La8Ge5Sb (I-4), neutral Ge vacancy (site 2 of 2), 28-atom cell
functional: HSE06
density of states within about 0.4 eV of the Fermi level: 0.668 states/eV per atom

LaNiRuGe₂ (I-4m2, tetragonal), neutral Ge antisite on the Ru site (Ge_Ru), supercell of 25 atoms
functional: r2SCAN
density of states within about 0.4 eV of the Fermi level: 0.530 states/eV per atom

TaCrGaC (P-6m2, hexagonal)
functional: HSE06
density of states within about 0.4 eV of the Fermi level: 0.286 states/eV per atom
spin polarisation near the Fermi level: 38.33 %
largest spin moment on one atom: 2.308 μB

MnFeB₂ (Amm2, orthorhombic)
functional: PBEsol
density of states within about 0.4 eV of the Fermi level: 0.637 states/eV per atom
spin polarisation near the Fermi level: -23.03 %
largest spin moment on one atom: 1.593 μB

W3ReS4Se4 (Pmm2)
functional: optB88-vdW
density of states within about 0.4 eV of the Fermi level: 0.239 states/eV per atom
largest spin moment on one atom: 0.004 μB

ZrPS (C2/m, monoclinic), substitutional Se impurity at the S site (Se_S), 1-in-10 replacement
functional: PBEsol
density of states within about 0.4 eV of the Fermi level: 0.185 states/eV per atom

TaNbMoP3 (Amm2), Hf substituting for Nb, 1 in 5
functional: PBEsol
density of states within about 0.4 eV of the Fermi level: 0.280 states/eV per atom

Zr₃S₂Te₄ (P3m1, trigonal)
functional: r²SCAN+D3(BJ)
remark: doubtful
density of states within about 0.4 eV of the Fermi level: 0.193 states/eV per atom

Nb₂MoS₆, two-dimensional (2D) nanosheet
functional: LDA (VWN)
density of states within about 0.4 eV of the Fermi level: 0.616 states/eV per atom

niobium mononitride (NbN) (P-62m, hexagonal), neutral N vacancy (V_N), supercell of 36 atoms
functional: PBEsol
density of states within about 0.4 eV of the Fermi level: 0.246 states/eV per atom

CV₂ (P-3m1, trigonal), substitutional Au impurity at the vanadium site (Au_V), 1-in-18 replacement
functional: HSE06
density of states within about 0.4 eV of the Fermi level: 0.319 states/eV per atom

V₂Al₂B (Amm2, orthorhombic)
functional: PBEsol
density of states within about 0.4 eV of the Fermi level: 0.636 states/eV per atom

1T-PtSe2 (P-3m1), Hf substituting for Pt, 1 in 9
functional: PBEsol
density of states within about 0.4 eV of the Fermi level: 0.143 states/eV per atom

Y₃Ir₂RhZn₃ (P-62m, hexagonal), substitutional Pd impurity at the Ir site (Pd_Ir), doped with 8.33% palladium
functional: LDA
density of states within about 0.4 eV of the Fermi level: 0.497 states/eV per atom

AgInSeTe (R3m, rhombohedral), substitutional S impurity at the Te site (S_Te), 1-in-7 replacement
functional: HISS
density of states within about 0.4 eV of the Fermi level: 0.137 states/eV per atom

TiV2Si6 (C222), Cr substituting for V, 1 in 8
functional: r2SCAN
density of states within about 0.4 eV of the Fermi level: 0.363 states/eV per atom